DFT results

| compound | symmetry | case | functional | remark | result |
|---|---|---|---|---|---|
| trigonal Si2CGe | P3m1 | uniaxial strain ε = -2.25% along [0001] | PBE+D3(BJ) | - | density of states within about 0.4 eV of the Fermi energy 0.155 states/eV per atom |
| lautite (CuAsS) | - | - | PBEsol | - | density of states within about 0.4 eV of the Fermi energy 0.105 states/eV per atom |
| monoclinic RuTaO4 | P21/c | - | PBEsol | doubtful | density of states within about 0.4 eV of the Fermi energy 0.562 states/eV per atom; spin polarization around the Fermi energy -13.86 % |
| orthorhombic ordered Ta5Ge1.5Si1.5 | Fmm2 | uniaxial strain ε = +2.4% along [100] | PBEsol | - | density of states within about 0.4 eV of the Fermi energy 0.384 states/eV per atom |
| hexagonal HgLiB12 | P6/mmm | same cell size and shape as LiHgC12 | r²SCAN | doubtful: it relaxed to a cell whose proportions differ from the given one's by over 8% | density of states within about 0.4 eV of the Fermi energy 0.366 states/eV per atom |
| Ni6Li6Zn2SnGe | Fmm2 | - | PBE | - | density of states within about 0.4 eV of the Fermi energy 0.611 states/eV per atom |
| monoclinic TaSSe | P21/m | - | PBE+D3(BJ) | - | density of states within about 0.4 eV of the Fermi energy 0.447 states/eV per atom; energy relative to the R3m ordering -1.633 meV/atom |
| In5GaSb6 | C2/m | +1.2% shear strain between [010] and [001] | r²SCAN | doubtful | density of states within about 0.4 eV of the Fermi energy 0.514 states/eV per atom |
| WMoN2 | P-3m1 | +2% biaxial strain in the (11-20) plane | r²SCAN | - | density of states within about 0.4 eV of the Fermi energy 0.471 states/eV per atom; ΔE vs. the undeformed cell 18.06 meV/atom; mean biaxial stress (tension positive) 14.41 GPa |
| orthorhombic ordered Nb0.75Ta0.25Si2 | C222 | - | PBE | - | density of states within about 0.4 eV of the Fermi energy 0.332 states/eV per atom |
| trigonal MoVSSeTe2 | P3m1 | under an applied pressure of 1 GPa | SCAN | - | density of states within about 0.4 eV of the Fermi energy 0.203 states/eV per atom; spin polarization around the Fermi energy -25.91 %; maximum atom-resolved spin moment 0.993 μ_B |
| PdS2 | Pbca | - | SCAN | - | density of states within about 0.4 eV of the Fermi energy 0.166 states/eV per atom |